First-principles data

Task: estimate the r2SCAN result for Rb2NaAsO4 (space group #11).
Answer: average Bader volume of Rb 25.6 Å3, average Bader volume of Na 8.3 Å3, average Bader volume of As 7.9 Å3 and average Bader volume of O 18.0 Å3

Task: estimate the r2SCAN result for W2Co (space group #140).
Answer: average Bader volume of W 15.2 Å3 and average Bader volume of Co 11.5 Å3

Q: What does r2SCAN give for Y2IrPt3Al4 (space group #115)?
A: The average Bader volume of Y is 15.3 Å3, the average Bader volume of Ir is 27.0 Å3, the average Bader volume of Pt is 32.3 Å3 and the average Bader volume of Al is 6.6 Å3.

Q: What does r2SCAN+rVV10 give for C9H9N3O6RbS2V (space group P-1)?
A: The average Bader volume of S is 26.1 Å3.

Q: What does r2SCAN+rVV10 give for BiNpBr6 (space group C2/m)?
A: The average Bader volume of Bi is 21.9 Å3, the average Bader volume of Np is 21.9 Å3 and the average Bader volume of Br is 39.1 Å3.

Q: What does r2SCAN give for ScZrAl2 (space group #51)?
A: The average Bader volume of Sc is 12.9 Å3, the average Bader volume of Zr is 17.7 Å3 and the average Bader volume of Al is 23.4 Å3.

Task: estimate the r2SCAN result for MgZn3O4 (space group #31).
Answer: average Bader volume of Mg 5.0 Å3, average Bader volume of Zn 10.6 Å3 and average Bader volume of O 14.4 Å3

Q: What does r2SCAN give for NbFe5 (space group #216)?
A: The average Bader volume of Nb is 14.4 Å3 and the average Bader volume of Fe is 12.6 Å3.

Q: What does r2SCAN+rVV10 give for AgBi2InSe5 (space group #36)?
A: The average Bader volume of Ag is 22.5 Å3, the average Bader volume of Bi is 26.2 Å3, the average Bader volume of In is 17.6 Å3 and the average Bader volume of Se is 30.4 Å3.

Q: What does r2SCAN+rVV10 give for GeNbTe4 (space group #36)?
A: The average Bader volume of Ge is 18.3 Å3, the average Bader volume of Nb is 15.1 Å3 and the average Bader volume of Te is 33.9 Å3.

Q: What does r2SCAN give for Hf2CoCuSn2 (space group #156)?
A: The average Bader volume of Hf is 15.2 Å3, the average Bader volume of Co is 16.5 Å3, the average Bader volume of Cu is 16.2 Å3 and the average Bader volume of Sn is 23.2 Å3.

Q: What does r2SCAN give for RhPdGa2 (space group #123)?
A: The average Bader volume of Rh is 16.6 Å3, the average Bader volume of Pd is 16.3 Å3 and the average Bader volume of Ga is 11.6 Å3.

Task: estimate the r2SCAN+U+rVV10 result for Cs2WBr2Cl4 (space group I4/mmm).
Answer: average Bader volume of Cs 35.9 Å3, average Bader volume of W 13.4 Å3, average Bader volume of Br 35.7 Å3 and average Bader volume of Cl 30.8 Å3

Task: estimate the r2SCAN+rVV10 result for SrCaSn2S4 (space group P2/m).
Answer: average Bader volume of Sr 18.1 Å3, average Bader volume of Ca 13.8 Å3, average Bader volume of Sn 22.8 Å3 and average Bader volume of S 30.7 Å3

Q: What does r2SCAN give for YMg2Si2 (space group #139)?
A: The average Bader volume of Y is 17.8 Å3, the average Bader volume of Mg is 6.5 Å3 and the average Bader volume of Si is 34.9 Å3.

Task: estimate the r2SCAN result for Sc5NiPd4 (space group #123).
Answer: average Bader volume of Sc 10.9 Å3, average Bader volume of Ni 21.4 Å3 and average Bader volume of Pd 24.6 Å3

Task: estimate the r2SCAN result for Mg3Ru (space group #59).
Answer: average Bader volume of Mg 6.6 Å3 and average Bader volume of Ru 48.9 Å3

Task: estimate the r2SCAN result for MgPt9Ga2 (space group #123).
Answer: average Bader volume of Mg 4.9 Å3, average Bader volume of Pt 17.2 Å3 and average Bader volume of Ga 10.2 Å3

Task: estimate the r2SCAN+U result for MnTeO4 (space group #13).
Answer: average Bader volume of Mn 9.7 Å3, average Bader volume of Te 9.0 Å3 and average Bader volume of O 13.0 Å3

Task: estimate the r2SCAN result for Rb2CuFe(CN)6 (space group #139).
Answer: average Bader volume of Rb 32.0 Å3, average Bader volume of Cu 9.0 Å3, average Bader volume of Fe 7.8 Å3, average Bader volume of C 10.6 Å3 and average Bader volume of N 21.0 Å3

Task: estimate the r2SCAN+rVV10 result for C5H7BrO2 (space group #19).
Answer: average Bader volume of C 7.5 Å3, average Bader volume of H 6.1 Å3, average Bader volume of O 15.6 Å3 and average Bader volume of Br 33.3 Å3

Task: estimate the r2SCAN result for GdPd2Si (space group #62).
Answer: average Bader volume of Gd 16.8 Å3, average Bader volume of Pd 19.8 Å3 and average Bader volume of Si 14.9 Å3

Q: What does r2SCAN give for Sr2RhCuAl4 (space group #38)?
A: The average Bader volume of Sr is 20.5 Å3, the average Bader volume of Rh is 36.0 Å3, the average Bader volume of Cu is 27.4 Å3 and the average Bader volume of Al is 17.5 Å3.

Task: estimate the r2SCAN result for Ca2NiPd3As4 (space group P-4m2).
Answer: average Bader volume of Ca 13.9 Å3, average Bader volume of Ni 14.7 Å3, average Bader volume of Pd 20.0 Å3 and average Bader volume of As 20.7 Å3

Q: What does r2SCAN give for CaRuF5 (space group #15)?
A: The average Bader volume of Ca is 11.7 Å3, the average Bader volume of Ru is 12.8 Å3 and the average Bader volume of F is 15.8 Å3.

Task: estimate the r2SCAN result for Zr3RhO (space group #63).
Answer: average Bader volume of Zr 15.6 Å3, average Bader volume of Rh 26.1 Å3 and average Bader volume of O 11.1 Å3

Task: estimate the r2SCAN result for RbCaCoH6 (space group #216).
Answer: average Bader volume of Rb 22.1 Å3, average Bader volume of Ca 15.3 Å3, average Bader volume of Co 11.2 Å3 and average Bader volume of H 9.7 Å3

Task: estimate the r2SCAN result for manganese thiogallate (space group #121).
Answer: average Bader volume of Mn 14.1 Å3, average Bader volume of Ga 12.5 Å3 and average Bader volume of S 28.1 Å3

Task: estimate the r2SCAN+U result for BaPuCl6 (space group #148).
Answer: average Bader volume of Ba 28.7 Å3, average Bader volume of Pu 18.0 Å3 and average Bader volume of Cl 35.6 Å3

Q: What does r2SCAN give for Sc3Zn5 (space group #139)?
A: The average Bader volume of Sc is 11.9 Å3 and the average Bader volume of Zn is 20.1 Å3.

Q: What does r2SCAN give for Cs8Ga5H15 (space group #203)?
A: The average Bader volume of Cs is 40.3 Å3, the average Bader volume of Ga is 19.8 Å3 and the average Bader volume of H is 14.8 Å3.

Task: estimate the r2SCAN result for Rh2Ir7Pt (space group #2).
Answer: average Bader volume of Rh 12.9 Å3, average Bader volume of Ir 14.5 Å3 and average Bader volume of Pt 14.7 Å3